{"compound": "MnTiO4", "space_group": "P2/c", "method": "r²SCAN+U shifted to the HSE06 gap", "refractive index at 589 nm (at 34° from a)": 2.72, "refractive index at 589 nm (along b)": 2.76, "refractive index at 589 nm (at 35° from c)": 2.89}
{"compound": "Bi2Te3 (bismuth telluride)", "space_group": "R-3c, No. 167", "method": "r²SCAN shifted to the HSE06 gap + SOC", "refractive index at 589 nm (across c)": 3.70, "refractive index at 589 nm (along c)": 3.40, "expt.": "Bi2Te3 (R-3m): refractive index 9 (at 15000 nm); Bi2Te3 (phase not stated): refractive index 9.2 (single crystal, in the basal plane, over 8-14 um wavelength)"}
{"compound": "In2 La1 Pu1 Te4", "space_group": "P2/m, No. 10", "method": "r²SCAN+rVV10 shifted to the HSE06 gap", "refractive index at 589 nm (along b)": 3.71, "refractive index at 589 nm (perpendicular to the ab plane)": 3.77, "refractive index at 589 nm (along a)": 3.87}
{"compound": "Cl1 Se1 Y1", "space_group": "Pmmn, No. 59", "method": "r²SCAN+rVV10 shifted to the HSE06 gap", "refractive index at 589 nm (along a)": 2.24, "refractive index at 589 nm (along b)": 2.44, "refractive index at 589 nm (along c)": 2.13}
{"compound": "B2 N4 Sr3", "space_group": "Immm, No. 71", "method": "r²SCAN shifted to the HSE06 gap", "refractive index at 589 nm (along a)": 1.94, "refractive index at 589 nm (along b)": 1.96, "refractive index at 589 nm (along c)": 2.25}
{"compound": "Tl2PbHgCl4", "space_group": "C2/m", "method": "r²SCAN shifted to the HSE06 gap + SOC", "refractive index at 589 nm (at 25° from c)": 2.35, "refractive index at 589 nm (at 45° from a)": 2.60, "refractive index at 589 nm (along b)": 2.61}
{"compound": "Li2 Mo1 O6 Te1", "space_group": "P21/c, No. 14", "method": "r²SCAN shifted to the HSE06 gap", "refractive index at 589 nm (along b)": 2.04, "refractive index at 589 nm (at 52° from c)": 2.14, "refractive index at 589 nm (at 17° from a)": 2.25}
{"compound": "As2 Ba1 Se6 Te2", "space_group": "P-1, No. 2", "method": "r²SCAN+rVV10 shifted to the HSE06 gap", "refractive index at 589 nm (at 42° from a)": 3.20, "refractive index at 589 nm (at 32° from c)": 3.73, "refractive index at 589 nm (at 45° from b)": 5.06}
{"compound": "C11H14AuCl4NOS", "space_group": "P-1, No. 2", "method": "r²SCAN+rVV10 shifted to the HSE06 gap", "refractive index at 589 nm (at 35° from a)": 1.61, "refractive index at 589 nm (at 43° from b)": 2.01, "refractive index at 589 nm (at 47° from b)": 2.08}
{"compound": "Cl6 Li1 Na2 Sb1", "space_group": "R3, No. 146", "method": "r²SCAN+rVV10 shifted to the HSE06 gap", "refractive index at 589 nm (across c)": 1.97, "refractive index at 589 nm (along c)": 1.98}
{"compound": "F4 In2 V1", "space_group": "I4/mmm, No. 139", "method": "r²SCAN+U shifted to the HSE06 gap", "refractive index at 589 nm (across c)": 2.18, "refractive index at 589 nm (along c)": 2.20}
{"compound": "Ag2 Cu1 S4 Ta1", "space_group": "Pmn21, No. 31", "method": "r²SCAN shifted to the HSE06 gap", "refractive index at 589 nm (along a)": 3.18, "refractive index at 589 nm (along b)": 3.09, "refractive index at 589 nm (along c)": 3.33}
{"compound": "F1 La3 O8 Si2", "space_group": "C2/c, No. 15", "method": "r²SCAN shifted to the HSE06 gap", "refractive index at 589 nm (nearly perpendicular to the bc plane)": 1.78, "refractive index at 589 nm (along b)": 1.80, "refractive index at 589 nm (at 5° from c)": 1.81}
{"compound": "K3 Pr2 Te6 Tm1", "space_group": "C2/m, No. 12", "method": "r²SCAN+rVV10 shifted to the HSE06 gap", "refractive index at 589 nm (perpendicular to the ab plane)": 2.60, "refractive index at 589 nm (along b)": 2.94, "refractive index at 589 nm (along a)": 2.95}
{"compound": "NaAgAs2O6", "space_group": "C2/c", "method": "r²SCAN shifted to the HSE06 gap", "refractive index at 589 nm (at 6° from c)": 1.78, "refractive index at 589 nm (along b)": 1.81, "refractive index at 589 nm (nearly perpendicular to the bc plane)": 1.84}
{"compound": "Ag2 S2 Se2 Si1 Sr1", "space_group": "C2, No. 5", "method": "r²SCAN shifted to the HSE06 gap", "refractive index at 589 nm (along b)": 2.52, "refractive index at 589 nm (perpendicular to the bc plane)": 2.67, "refractive index at 589 nm (along c)": 2.73}